Simulation summary

Task: estimate the rev-vdW-DF2 result for L12 TiZn$_3$ [Pm$\bar{3}$m] (remark: not checked against measurements).
Answer: harmonic enthalpy of formation at 298 K -0.206 eV/atom

Q: What does PBE0-D3(BJ)/SMD//B3LYP-D4 give for OH⁻-mediated Ge–Ge scission of Ge(SiH$_3$)$_2$(OH)-GeH$_3$ (a cluster representing SiGe) in aqueous medium (3 further explicit waters, etchant at 1 mol/L, associative path) (remark: this method missed its lab check)?
A: The Gibbs energy of the reactant complex relative to the separated reactants (25 °C) is 6.6 kJ/mol, the Gibbs energy of the first transition state relative to the separated reactants (Ge-O forms and H transfer, 25 °C) is 36.3 kJ/mol, the Gibbs energy of the first intermediate relative to the separated reactants (adduct, 25 °C) is 36.1 kJ/mol, the Gibbs energy of the second transition state relative to the separated reactants (Ge-Ge breaks, 25 °C) is 93.1 kJ/mol, the Gibbs energy of the second intermediate relative to the separated reactants (with the bond broken and a new group on the center, 25 °C) is 62.7 kJ/mol and the Gibbs energy of the third transition state relative to the separated reactants (H transfer, 25 °C) is 83.3 kJ/mol.

Q: What does HSE06 give for a hydrogen–oxygen defect pair ($\mathrm{H_{i}}$–$\mathrm{O_{i}}$) in monoclinic zirconium dioxide (charge 0, spin 1/2, about C1 symmetry, nucleus: Zr with 8 O at 2.06 to 2.31 Å, 2.2 Å from the atom with the most spin) (remark: this charge is never the stable one; the isotropic part lacks core polarization)?
A: The axial ⁹¹Zr hyperfine coupling b (A∥ = a + 2b) is 0.79 MHz.

Q: What does ωB97M-V/SMD//B3LYP-D4 give for the fourth transition state in the aqueous cleavage of the Si-N bond of Si(OSiH3)2(NH2)-NHSiH3 (a cluster model of silicon oxynitride) by HF (3 further explicit waters, etchant at 1 mol/L, associative path; at this point: Si-N breaks)?
A: The Si-N Wiberg bond order (bond to the leaving group) is 0.12, the intrinsic atomic orbital charge on the central Si is 1.86 e and the intrinsic atomic orbital charge on the leaving N is -0.98 e.